Calculated properties

Task: estimate the rMS-RPBEl result for the (100) face of SrAu<sub>2</sub>Sn<sub>2</sub> in P4/nmm, #129 (7.0 Å thick layer).
Answer: E<sub>vac</sub> − E<sub>F</sub> 3.69 eV

Q: What does r2SCAN+rVV10 give for the (11-20) face of NiAg<sub>2</sub>Cu<sub>4</sub> in R3m, #160 (5.3 Å thick layer)?
A: The net spin moment is 0.09 μB per atom.

Q: What does SevenNet-0 (machine-learned potential) give for a neutral N interstitial in TaFe4Zn in F-43m (24-atom cell, from the pure elements)?
A: The defect formation energy is 0.05 eV.

Q: What does r2SCAN+D3(BJ)-ATM+SOC give for SrCaNI in R-3m, #166?
A: The average electron effective mass is 0.54 mₑ.

Task: estimate the PBEsol result for Ti4AgAu5 in Cmmm.
Answer: average volume per atom 16.5 Å3/atom

Task: estimate the MACE-MPA-0 (machine-learned potential) result for a 2D slab of Hf<sub>3</sub>VTe<sub>8</sub> in R-3m, #166 (layer count 1) (remark: doubtful: it includes the strain energy of another functional's geometry).
Answer: ΔH<sub>f</sub> -0.70 eV per atom

Task: estimate the r2SCAN result for an indium substitutional on mercury (site 1 of 2) in CdHg<sub>3</sub>Te<sub>4</sub> in Amm2, #38 (site fraction 1/12).
Answer: substitution energy -0.06 eV

Q: What does TM give for the (111) face of vacancy-ordered double perovskite rubidium hafnium chloride (17.5 Å thick layer)?
A: The conduction band minimum below the vacuum level is 2.67 eV.